DFT results

monoclinic YAM, (011) facet, outermost layer a half-occupied layer of O, subsurface a half-occupied layer of O and Al / r2SCAN / surface energy: 1.37 J/m2
Gd2Si2O7 (P-1), (01-1) surface, ending in 3 O over O / r2SCAN / surface energy: 1.08 J/m2
trigonal BaRhIrO6 (#149), (0001) facet, outermost layer a half-occupied layer of Ba, subsurface 3 O / r2SCAN / surface energy: 0.73 J/m2
tetragonal MgPtNbO6 (#102), (100) facet, outermost layer 3 O, subsurface MgPtNb / r2SCAN / surface energy: 1.28 J/m2
parawollastonite (CaSiO3) (P21/c), (100) surface, ending in O over Si, 2 O and O / r2SCAN / surface energy: 1.21 J/m2
D03 Fe3Co (#225), (111) facet, outermost layer a half-occupied layer of Fe, subsurface Fe and Co / r2SCAN / surface energy: 2.79 J/m2
hexagonal CaHg2 (#191), (10-11) facet, outermost layer Hg, subsurface Ca / r2SCAN / surface energy: 0.62 J/m2
rhombohedral Ba3Mn2O8 (barium manganate(V)) (#166), (10-11) facet, outermost layer a half-occupied layer of Ba, subsurface Ba and O / r2SCAN+U / surface energy: 0.66 J/m2
monoclinic BaZrSiO5 (#15), (100) facet, outermost layer O, subsurface O and BaZrSiO / r2SCAN / surface energy: 0.51 J/m2
tetragonal PrNi2Ge2 (#139), (101) facet, outermost layer a half-occupied layer of Pr, subsurface Ni / r2SCAN / surface energy: 1.52 J/m2
orthorhombic ScSbTe3 (#62), (001) facet, outermost layer Te, subsurface Sb / r2SCAN+rVV10 / surface energy: 0.18 J/m2
orthorhombic Sr3AlSb3 (#64), (201) facet, outermost layer Sr, subsurface Sb, Sr, Sb, Al, Sr, Sb and Sr / r2SCAN+rVV10 / surface energy: 0.69 J/m2
hexagonal TaMn2 (#194), (10-10) facet, outermost layer a half-occupied layer of Mn, subsurface 2 Mn and 2 Ta / r2SCAN / surface energy: 2.68 J/m2
BaCu2Si2O7 (Pnma), (011) surface, ending in O over O and Si / r2SCAN / surface energy: 0.92 J/m2
Sc2Mg2PtAuZn2 (P-4m2), (112) surface, ending in Sc2Mg2PtAuZn2 over Sc2Mg2PtAuZn2 / r2SCAN / surface energy: 1.18 J/m2
monoclinic ordered Zr0.5Ti0.5Te2 (#10), (001) facet, outermost layer 2 Te, subsurface ZrTi / r2SCAN+rVV10 / surface energy: 0.19 J/m2
orthorhombic MgInBr3 (#62), (101) facet, outermost layer Br, subsurface In / r2SCAN+rVV10 / surface energy: 0.24 J/m2
trigonal La3P2Te (#164), (10-12) facet, outermost layer La, subsurface LaP2Te / r2SCAN+rVV10 / surface energy: 0.77 J/m2
Ti5RhSb2 (I4/mcm), (110) surface, ending in half a plane of Ti2Sb2 over 2 Ti / r2SCAN / surface energy: 1.27 J/m2
monoclinic BaMo2(P2O7)2 (#15), (010) facet, outermost layer 2 O (out of 6 O), subsurface a half-occupied layer of Ba, 2 P, 4 O (out of 6 O) and 2 O / r2SCAN+U / surface energy: 0.79 J/m2
tetragonal BaAg4Te3 (#123), (102) facet, outermost layer Ag, subsurface AgTe / r2SCAN+rVV10 / surface energy: 0.34 J/m2
orthorhombic CeRhAs (#62), (101) facet, outermost layer As, subsurface Rh / r2SCAN / surface energy: 1.01 J/m2
monoclinic Rb2PaF7 (#15), (001) facet, outermost layer F, subsurface F and Rb / r2SCAN / surface energy: 0.26 J/m2
tetragonal ordered ZnSn0.5Si0.5As2 (#121), (110) facet, outermost layer a half-occupied layer of Zn, subsurface As / r2SCAN / surface energy: 0.90 J/m2
double perovskite Cs2NaBiF6, (110) facet, outermost layer a half-occupied layer of F, subsurface Cs2NaBiF2 / r2SCAN / surface energy: 0.36 J/m2
tetragonal MgHf2Pt2 (#127), (100) facet, outermost layer a half-occupied layer of Mg, subsurface Pt / r2SCAN / surface energy: 1.78 J/m2
hexagonal CaPd5 (#191), (10-11) facet, outermost layer a half-occupied layer of Pd, subsurface Pd and CaPd2 / r2SCAN / surface energy: 1.49 J/m2
rhombohedral RbCeSe2 (#166), (10-11) facet, outermost layer a half-occupied layer of Rb, subsurface Se / r2SCAN+rVV10 / surface energy: 0.62 J/m2
monoclinic Ca3PtSi3 (#12), (010) facet, outermost layer Ca3PtSi3, subsurface Ca3PtSi3 / r2SCAN / surface energy: 1.18 J/m2
orthorhombic Y3Ge4 (#63), (100) facet, outermost layer Y3Ge4, subsurface Y3Ge4 / r2SCAN / surface energy: 1.26 J/m2
monoclinic SrInTaO5 (#15), (110) facet, outermost layer O, subsurface SrIn, O and O / r2SCAN / surface energy: 0.95 J/m2
Ba4ZrN4 (P-1), (001) surface, ending in Ba over BaN2 / r2SCAN (remark: The ionisation energy lies outside the usual range, so it may be wrong) / surface energy: 0.68 J/m2